{"compound": "PbGeO2", "space_group": "Cm", "method": "rev-vdW-DF2", "D_calc [g/cm^3]": 7.387, "mean nearest-neighbor separation [Å]": 2.000, "lattice parameter a [Å]": 4.977, "b [Å]": 4.860, "unit-cell edge length c [Å]": 11.60, "lattice angle β of the conventional cell [degrees]": 92.20}
{"compound": "cubic SrSnO3", "experimental value": "SrSnO3 (orthorhombic, Pnma): density = 6.56 g/cm³ (powder, X-ray density)", "method": "PBEsol", "D_calc [g/cm^3]": 6.292, "mean nearest-neighbor separation [Å]": 2.200, "lattice parameter a [Å]": 4.064, "Sr-site bond length averaged over the 12 nearest neighbours [Å]": 2.874}